1. PbZr3O2 in C2/m: DFT-r2SCAN density 8.37 g/cm³, energy above competing phases 50 meV/atom, cohesive energy 6.28 eV/atom, states at Fermi level 0.19 per eV per atom
2. ScTi3N5 in Cmcm: DFT-r2SCAN volume 10.2 Å³/atom
3. MnMoN in Pmn21, (112) surface: DFT-r2SCAN surface energy 2.21 J/m2
4. Pt2NiIn in I4/mmm: PBEsol+DMFT at 600 K with a fixed double counting magnetic ions' share of the states at the poorer edge of the gap by DMFT, taken as 0 if there is no gap or a wide band sets it 0.00 %